Computed values

When As substituting for S in Mo2SSe3 (P3m1) (1 in 4) is calculated with PBE+D3(BJ), the a-axis lattice constant is 3.262 Å, the c is 12.40 Å, the average nearest-neighbor distance at the 3-coordinate dopant site is 2.529 Å and the volumetric strain based on volume per atom is -0.263 %.
We ran DFT-PBEsol on Ti substituting for Mo in LiMoC2 (R-3m) (1 in 7) and found that its substitutional energy is -0.21 eV.
We ran DFT-PBEsol on the (110) surface of TiAl (Pmmm) (7.1 Å film) and found that its E_surf is 1.58 J m⁻².
We ran DFT-PBE on Nb4AsP3 (C2) and found that its a-axis lattice constant is 4.779 Å, its length of lattice vector b is 11.51 Å and its c is 4.779 Å.
We ran DFT-PBEsol on a Si-on-Ga substitution (Si_Ga) in GaScYN3 (P3m1) (1 in every 4 substituted) and found that its a-axis lattice constant is 3.189 Å, its c is 7.725 Å, its average nearest-neighbor distance at the 6-coordinate dopant site is 2.051 Å and its volumetric strain based on volume per atom is -2.249 %.
We ran DFT (LDA) on Cr2TiSi6(001) (C222) (19.0-Å-thick slab) (remark: doubtful) and found that its work function Φ is 4.66 eV.
We ran PET-OMat-S (machine-learned potential) on CSi5 (C2/m) and found that its volume per atom is 16.6 Å3/atom.
We ran r²SCAN+D3(BJ)-ATM on a neutral vacant In site (Vac_In) (site 3 of 3) in Al2Ga3In3N8 (Cm) (32-atom host supercell, chemical potentials taken from the elemental phases) (remark: doubtful: it includes the strain energy of another functional's geometry) and found that its defect formation enthalpy ΔHf is 5.92 eV.
We ran PBE+D3(BJ) on BiSbSe2Te (R3m) and found that its volume per atom is 28.8 Å3/atom.
We ran DFT-PBEsol on a (100)-oriented film of BiSn (slab thickness of about 9 Å) (remark: doubtful) and found that its density of states within about 0.2 eV of the Fermi energy is 0.509 states/eV per atom.
When mercury(II) telluride(110) (F-43m) (6.9-Å-thick slab) is calculated with PET-OMat-S (machine-learned potential), the E_surf is 0.12 J m⁻².
When TaLa2LiO6(010) (P2_1/c) (11.5-Å-thick slab) is calculated with HSE06@PBE, the calculated direct band gap is 5.262 eV.